1. CsAgSeF6 (P312): PBEsol E_f -1.8 eV/atom
2. Hf2GaP (P6_3/mmc): r²SCAN (remark: doubtful) E_f -0.9 eV/atom
3. Au2AgSn (P4/mmm): RPA@r²SCAN E_f 0.0 eV/atom
4. InGaB3Sb5 (Cm): MACE-MPA-0 (machine-learned potential) E_f 0.3 eV/atom
5. chalcopyrite InGaAs2: HSE06 E_f -0.4 eV/atom
6. Zn2TeS (P1): rVV10 E_f -0.5 eV/atom
7. AgSnGaF6 (P3): r²SCAN+rVV10 E_f -2.4 eV/atom
8. Cu3Ni (I4/mmm): PET-OMat-S (machine-learned potential) E_f 0.0 eV/atom
9. RuAgGaAl (F-43m): r²SCAN+D3(BJ)-ATM E_f -0.2 eV/atom
10. beta-barium hexafluorozirconate: SCAN+rVV10 E_f -4.2 eV/atom
11. Zr5Cd (Cmmm): PET-OMat-S (machine-learned potential) E_f 0.0 eV/atom
12. Cd4PbS4Se (R3m): PET-OMat-S (machine-learned potential) E_f -0.6 eV/atom